Ru(0001), with a quarter layer of O in hcp hollows (2×2), C atom (in C13H17HfO; bonded to 3 C and Hf; one of 2 alike) of reacted Hf(MeCp)2Me(OMe) (split into C13H17HfO (on O) and CH3 (on Ru)), coverage 0.57 per nm² by r²SCAN ΔSCF on r²SCAN+rVV10 geometries (remark: not checked against measurements; other products may be lower) => core-level C 1s binding-energy shift (relative to C bonded to 3 C and Hf in gaseous Hf(MeCp)2Me(OMe), after adding the adsorbate-free surface's work function) -0.05 eV, initial-state part of the C 1s shift (relative to C bonded to 3 C and Hf in gaseous Hf(MeCp)2Me(OMe), after adding the adsorbate-free surface's work function) 1.49 eV, final-state (screening) part of the C 1s shift (relative to C bonded to 3 C and Hf in gaseous Hf(MeCp)2Me(OMe), after adding the adsorbate-free surface's work function) -1.54 eV
monoclinic ZrO2 (space group P21/c), C on O's site next to Y on Zr's site, charge +3, on the O site with 3 Zr at 2.05 to 2.16 Å, atom: C with 2 O at 1.30 to 1.33 Å and 2 Zr at 2.45 to 2.62 Å, part of the defect by HSE06 ΔSCF on r²SCAN geometries (remark: such values missed their lab check) => C 1s binding energy minus that of interstitial carbon in charge state +4 -3.23 eV
hydroxylated α-Al₂O₃(0001) surface with 15.3 bridging OH groups per nm², C atom (in a molecule with no bond to the surface; bonded to 3 H and C; one of 3 alike) of intact adsorbed dicobalt hexacarbonyl tert-butylacetylene, 0.73 nm⁻² coverage by r²SCAN ΔSCF on r²SCAN+rVV10 geometries (remark: not checked against measurements) => core-level C 1s binding-energy shift (relative to C bonded to 3 H and C in gaseous CCTBA) -1.00 eV, initial-state part of the C 1s shift (relative to C bonded to 3 H and C in gaseous CCTBA) -0.23 eV, final-state (screening) part of the C 1s shift (relative to C bonded to 3 H and C in gaseous CCTBA) -0.77 eV
clean Si₀.₅Ge₀.₅(100)-p(2×2) with buckled dimers, C atom (bonded to 2 C and O) of intact adsorbed acetylacetone (enol), 0.82 nm⁻² coverage by r²SCAN ΔSCF on r²SCAN+rVV10 geometries (remark: not checked against measurements; one random arrangement of the alloy; less sure, as electrons probably drifted into a level that the hole pulls down) => C 1s core-electron binding energy shift (ΔCEBE) relative to C attached to O and 2 C in gas-phase 2,4-pentanedione, with bond lengths to heavy atoms of 1.31, 1.38 and 1.49 Å -2.00 eV, final-state (screening) part of the C 1s shift (relative to C bonded to O and 2 C in gaseous Hacac, 1.31, 1.38 and 1.49 Å from its heavy neighbours) -2.00 eV
bare (0001)-oriented β-Si₃N₄ surface, C atom (bonded to 2 H, C and Al, and to Si of the surface) of intact adsorbed AlEt3, 0.67 nm⁻² coverage by PBEsol ΔSCF on r²SCAN+rVV10 geometries (remark: not checked against measurements; the surface is metastable, as it has a lower form; at best metastable, as a reacted form is lower) => C 1s binding energy minus that of C with bonds to 2 H, C and Al in triethylaluminium vapour 1.07 eV
a-InGaZnO₄ with OH coverage of 6.9 nm⁻², C atom (in C2H5Ga; bonded to 2 H, C and Ga) of the adsorbed product of the step O-H* + O-GaEt2* → (O)2GaEt* + C2H6 (earlier: GaEt3 binds at O-H and loses Et as C2H6), 0.86 nm⁻² coverage by HSE06 ΔSCF on r²SCAN+rVV10 geometries (remark: not checked against measurements; one small patch, and a learned potential made the glass; the surface is metastable, as it has a lower form; the product may have lower forms) => core-level C 1s binding-energy shift relative to C bonded to 2 H, C and Ga in gaseous GaEt3 -0.74 eV
bare (010)-oriented β-Ga₂O₃ surface, C atom (in C4H10Al; bonded to 3 H and C; 2.5 Å above the adsorbate-free surface's top heavy atom) of reacted AlEt3 (split into C4H10Al (on Ga and O) and C2H5 (on Ga)), 0.73 nm⁻² coverage by r²SCAN ΔSCF on r²SCAN+rVV10 geometries (remark: not checked against measurements; the surface is metastable, as it has a lower form; other products may be lower) => shift in carbon 1s binding energy from that of carbon bonded to 3 H and one C in the gas-phase AlEt3 monomer -0.29 eV, initial-state part of the C 1s binding-energy shift relative to C bonded to 3 H and C in gas-phase AlEt3 0.80 eV, CLS_FS of C 1s with respect to C bonded to 3 H and C in gaseous AlEt3 -1.09 eV
α-cristobalite SiO2(101) with 4.9 single silanols per nm², C atom (bonded to 3 H and C; 2.6 Å above the adsorbate-free surface's top heavy atom) of intact adsorbed AlEt2Cl, coverage 0.61 per nm² by PBEsol ΔSCF on r²SCAN+rVV10 geometries (remark: not checked against measurements) => core-level C 1s binding-energy shift (relative to C bonded to 3 H and C in gaseous AlEt2Cl, a mean over 2 such atoms) -1.07 eV